Calculated properties

- WS2, isolated sheet, bilayer, 180° twist, S on top of W: SCAN ionization energy 5.57 eV
- WSeTe, isolated sheet, 2L, parallel, top-layer Te over bottom-layer Se: DFT-LDA (remark: doubtful) ionization energy 5.54 eV